First-principles data

Crystal & Symmetry & System & Functional & Remark & Result \\
\hline
Zr4CoRh & P4/nmm & 2 + 2 superlattice & r2SCAN & - & formation energy -0.40 eV atom⁻¹ \\
Fe3Pd2Pt2Ni & P4/nmm & 2 + 2 superlattice & HSE12 & doubtful: the cells may be in different spin or electronic states, so their differences needn't come from the stated change & density of states within about 0.4 eV of the Fermi energy 0.336 states/eV per atom; spin polarisation of the electronic states near the Fermi level -42.41 %; largest on-site spin moment 3.760 μ_B \\